Calculated properties

OH-terminated amorphous InGaZnO4 (6.9 OH nm⁻²), reaction O-H* + GaMe3 → O-GaMe2* + CH4 (first ligand exchange), cell area 1.16 nm² | r2SCAN+rVV10 (remark: one patch of a glass that a learned potential made) | new Ga-O bond length in the product: 1.94 Å